formula & space group & case & functional & remark & direct MPE hole capture cross section at 300 K (initial charge +2) [cm²] \\
\hline
wurtzite GaN & P63mc & Mn on Ga's site next to a vacancy of N, net spin 4 μB at charge +3 and 3 μB at charge +2 & HISS + one-dimensional multiphonon theory with HSE06 coupling & a lower electronic state was found; the repulsion is overstated; such values missed their lab check badly, and real capture can be far faster & 5.9e-19 \\